Simulation summary

We ran DFT (PBEsol) on Li5NCl2 (R-3m) (-0.75% uniaxial strain along [1-100]) and found that its ε$_s$ is 10.0.